Computed values

crystal, system, functional, remark, result
W(110) (clean surface), "reaction MoO2Cl2 → MoO2Cl* + Cl* at a full inhibitor layer of (dimethylamino)trimethylsilane (bound by SiMe3(NMe2) → SiC5H14N* + ½ H2; 2.0 per nm²), 1.48 nm² cell, gas at 10 Pa", transition-state theory on r²SCAN+rVV10, not checked against measurements; with estimated vibrations, log10 of the backward rate constant (s⁻¹) at 400 °C 11.4; log10 of the reactive sticking coefficient at 400 °C 0.0
amorphous Al2O3 surface bearing 7.2 OH groups per nm², "reaction C6H5S* + H2 → PhSH + H* at a full inhibitor layer of benzenethiol (bound by PhSH + OH* → C6H5S* + H2O; 2.7 per nm²), 1.11 nm² cell, gas at 10 Pa", transition-state theory on optB88-vdW//r²SCAN+rVV10, r2SCAN+rVV10 missed its lab check on layers' densities and losses; a higher saddle may lie on the way; one patch of a glass that a learned potential made; the reference surface relaxed to a lower form; the slab has a lower form, log10 of the backward rate constant (s⁻¹) at 250 °C 8.2; log10 of the reactive sticking coefficient at 250 °C -16.5
bare TiN(100), "reaction MoCp2H2 → MoH2(C5H5)* + C5H5* (MoCp2H2 = bis(cyclopentadienyl)dihydridomolybdenum), 1.16 nm² cell, gas at 10 Pa", transition-state theory on optB88-vdW//r²SCAN+rVV10, r2SCAN+rVV10 missed its lab check on sticking probabilities; a higher saddle may lie on the way; crowded by its periodic images, log10 of the backward rate constant (s⁻¹) at 250 °C 10.4
amorphous Si3N4 with 4.3 NH2 and 4.3 NH per nm², "reaction [C2H3O2]* + Mo(PhEt)2 → [C2H3O2]Mo(PhEt)* + PhEt (Mo(PhEt)2 = bis(ethylbenzene)molybdenum) at a full inhibitor layer of acetic acid (bound by AcOH + NH2* → C2H3O2* + NH3; 4.3 per nm²), 1.16 nm² cell, gas at 10 Pa", transition-state theory on HSE06-D3(BJ)//r²SCAN+rVV10, "not checked against measurements; from a constrained structure, not a true saddle; its edge-sharing tetrahedra may be unusually reactive; one patch of a glass that a learned potential made; the slab has a lower form; the top may be a constrained point on the way into the layer; with estimated vibrations", log10 of the backward rate constant (s⁻¹) at 250 °C 6.2; log10 of the reactive sticking coefficient at 250 °C -24.3
Ru(0001) (clean surface), "reaction SiH2(NEt2)2 → SiH(NEt2)2* + H* (SiH2(NEt2)2 = bis(diethylamino)silane) at a full inhibitor layer of aniline (bound by aniline → C6H6N* + ½ H2; 1.9 per nm²), less one molecule per cell,, 1.57 nm² cell, gas at 10 Pa", transition-state theory on optB88-vdW//r²SCAN+rVV10, "not checked against measurements; from a constrained structure, not a true saddle; with estimated vibrations", log10 of the backward rate constant (s⁻¹) at 250 °C 11.1; log10 of the reactive sticking coefficient at 250 °C 0.0
amorphous HfO2 with 6.7 F per nm², "reaction F* + aniline → NHPh* + HF, 1.19 nm² cell, gas at 10 Pa", transition-state theory on ωB97M-V//r²SCAN+rVV10, r2SCAN+rVV10 missed its lab check on sticking probabilities; one patch of a glass that a learned potential made; the slab has a lower form, log10 of the backward rate constant (s⁻¹) at 250 °C 6.5; log10 of the reactive sticking coefficient at 250 °C -10.7
Mo(110) (clean surface), "reaction Mo(PhEt)2 → C16H19Mo* + H* (by C-H scission; Mo(PhEt)2 = bis(ethylbenzene)molybdenum) at a full inhibitor layer of acetic acid (bound by AcOH → C2H3O* + O* + ½ H2; 3.9 per nm²), less one molecule per cell,, 1.54 nm² cell, gas at 10 Pa", transition-state theory on optB88-vdW//r²SCAN+rVV10, "not checked against measurements; an unconfirmed saddle; the inhibitors move aside, over an unknown barrier; with estimated vibrations", log10 of the backward rate constant (s⁻¹) at 250 °C 8.2; log10 of the reactive sticking coefficient at 250 °C 0.0
Co(0001) (clean surface), "reaction Ru(EtCp)(NC4H4) → C11H12NRu* + H* (by C-H scission; Ru(EtCp)(NC4H4) = (ethylcyclopentadienyl)(pyrrolyl)ruthenium), 0.84 nm² cell, gas at 10 Pa", transition-state theory on optB88-vdW//r²SCAN+rVV10, r2SCAN+rVV10 missed its lab check on sticking probabilities; a higher saddle may lie on the way; crowded by its periodic images; with estimated vibrations, log10 of the backward rate constant (s⁻¹) at 250 °C 8.1; log10 of the reactive sticking coefficient at 250 °C 0.0
amorphous SiO2 with 4.1 OH per nm², "reaction O-H* + RuCp2 → O-Ru(C5H5)* + CpH (RuCp2 = bis(cyclopentadienyl)ruthenium), 1.45 nm² cell, gas at 10 Pa", transition-state theory on ωB97M-V//r²SCAN+rVV10, r2SCAN+rVV10 missed its lab check on sticking probabilities; includes a surface proton's move; one patch of a glass that a learned potential made; the reference surface relaxed to a lower form; the slab has a lower form, log10 of the backward rate constant (s⁻¹) at 250 °C 11.6